DFT results

LAK on r2SCAN geometries predicts that a Ga atom (neighbours O at 1.85, 1.90, 1.99, 2.04 and 2.29 Å; H at 1.84 Å; nearest metal Ga at 2.77 Å; 1.84 Å from the defect) with the most spin in its sphere at an O vacancy holding two H (charge +1; as H2; the missing O was bonded to 3 Ga; nearest metals Ga at 2.2 Å, Ga at 2.2 Å, Ga at 2.5 Å, In at 3.5 Å and Ga at 3.7 Å) in amorphous In-Ga oxide (In:Ga = 1:5) (remark: not checked against measurements; a learned potential made the glass; it may ionize in a larger cell; the isotropic part lacks core polarization; this form is never the stable one in HSE06) has an isotropic ⁶⁹Ga hyperfine coupling of 1261 MHz, a principal ⁶⁹Ga hyperfine value (smallest in size) of 1214 MHz, a principal ⁶⁹Ga hyperfine value (middle in size) of 1220 MHz and a principal ⁶⁹Ga hyperfine value (largest in size) of 1349 MHz.
RPBE//r2SCAN+rVV10 gives the etch reaction MgCl2(s) + 2 HBr(g) → MgBr2(g) + 2 HCl(g) of MgCl2(s) (space group R-3m) (remark: only r2SCAN+rVV10 has a lab check's verdict) an overall reaction energy per atom removed of 1.35 eV.